DFT results

We ran r²SCAN on Ni5Sn (space group #65) (remark: metallic, and in good metals electrons carry most of the heat) and found that its bulk over shear modulus is 2.42, its longitudinal sound speed is 5.52 km/s, its transverse sound speed is 2.85 km/s, its mean sound speed is 3.19 km/s, its Debye temperature is 416 K and its minimum lattice thermal conductivity is 1.2 W/(m K).